First-principles data

At the r2SCAN meta-GGA level, In2O3 (Ia-3) with As on 3.12% of the In sites (9.5×10²⁰ cm⁻³) (periodic array of neutral dopants, site beside 6 O, at the undoped r2SCAN lattice, lowest competing form, moved to the site beside 6 O, site symmetry 1) (remark: not checked against measurements) shows a ΔE relative to the preferred form with site symmetry 1 of 0.03 eV, a mean radius R_1 of the first coordination shell of As of 2.184 Å, a d_min(As–NN) of 1.925 Å, a longest bond length around As of 2.451 Å and an off-site displacement of the arsenic atom of 0.20 Å.